Simulation summary

Crystal; Symmetry; Case; Functional; Result
Hf2ZrC3; I4/mmm; (110) surface, 9.3 Å film; PBEsol; density of states within about 0.2 eV of the Fermi level 0.169 states/eV per atom
PdAu2In; I-4m2; -; WC; "density of states within about 0.2 eV of the Fermi level 0.400 states/eV per atom; mean Fermi velocity 8.585 10⁵ m/s"
Li₄BaAs₂; R-3m; -; GW (G0W0@PBEsol); calculated band gap 1.2 eV
RuRhZnSn(110) surface; F-43m; 4.4 Å thick film; PBEsol; density of states within about 0.2 eV of the Fermi level 1.590 states/eV per atom
NiAuIn₄; P4/mmm; neutral indium-on-gold antisite (InAu), supercell of 24 atoms; LDA; density of states within about 0.4 eV of the Fermi level 0.381 states/eV per atom
Al₂BAs₃(010) surface; Imm2; 5.7 Å thick film; HSE12; calculated smallest direct gap 1.254 eV
HfTi3C2As2; P3m1; (11-20) surface, 8.0 Å film; PBEsol; density of states within about 0.2 eV of the Fermi level 0.394 states/eV per atom
Sr₃PSb; Pmmn; -; r2SCAN; energy of formation -1.3 eV per atom
UIrSn; P-62m; -; LDA; "density of states within about 0.4 eV of the Fermi level 2.002 states/eV per atom; spin polarisation near the Fermi level 71.20 %; largest spin moment on one atom 1.920 μB"
RbLiZnO₂; I-4m2; sodium incorporated on the lithium sublattice (NaLi), 1 out of 5; RS-DDH; "calculated widest gap near the Fermi level 4.913 eV; calculated gap between filled and empty levels 4.913 eV"
Hf₂NiAsP; P6₃/mmc; -; r2SCAN; volume 16 Å³ per atom
Z-phase NbCrN; -; neutral niobium-site vacancy (VNb), supercell of 24 atoms; PBEsol; density of states within about 0.4 eV of the Fermi level 0.479 states/eV per atom
Sc₄Bi₂O; I4/mmm; -; PBEsol; "lattice constant a 4.281 Å; lattice constant c 15.40 Å; density 7.219 g/cm³; mean distance to the nearest neighbour 2.481 Å; shortest distance between two atoms 2.141 Å"
HfTa₂Nb₃N₆; P-6m2; titanium incorporated on the tantalum sublattice (TiTa), 1 out of 8; r2SCAN+D3(BJ); substitution energy -1.2 eV
SrPdSi₃(100) surface; I4mm; 10.7 Å thick film; optPBE-vdW; calculated band gap 0.0 eV
Y₃MoC₃; Cmcm; neutral yttrium-site vacancy (VY) (site 2 of 2), 28-atom simulation cell, with respect to the elemental phases; r2SCAN+rVV10; defect formation energy 5.3 eV